First-principles data

Formula	Space group	System	Theory	Calculated least direct gap by G0W0, before the exciton [eV]
Rb2Ge2O5	R32	gap: G0W0	G0W0@r2SCAN	6.41
alpha-tin(II) tungstate	-	gap: G0W0	G0W0@r2SCAN	2.62